Crystal & System & Functional & Entropy of reaction at 298 K and 1 bar [J/(mol K)] & ZPE correction to ΔH$_{rxn}$ [kJ/mol] \\
\hline
the gas-phase ligand exchange Zr(C2H5)F3 + Zn(C2H5)2 → Zr(C2H5)2F2 + Zn(C2H5)F & - & ωB97X-D3(BJ) & -0.1 & -2.5 \\
the gas-phase protolysis Rh(C2H4)2(acac) + N2H4 → Rh(NH2NH)(C2H4)2 + Hacac & Hacac: acetylacetone (enol), acac: acetylacetonate & ωB97X-D3(BJ) & 29.2 & -1.5 \\